Calculated properties

Formula & Symmetry & Method & Remark & Formation energy referenced to the Cm phases of InGa$_2$Al$_2$As$_5$ and InGa$_2$Al$_2$P$_5$ [meV/atom] \\
\hline
ordered In$_{0.2}$Ga$_{0.4}$Al$_{0.4}$As$_{0.2}$P$_{0.8}$ & Cm, No. 8 & PBE+D3 & doubtful: it includes the strain energy of another functional's geometry & 3.636 \\